At the r2SCAN+rVV10 level, BaMnAlIn2 in P4/mmm (remark: doubtful: the cell and its end members may not have kept one structure) shows an energy of mixing from BaMnAl3 and BaMnIn3 in the Pm-3m structure of 94.92 meV/atom.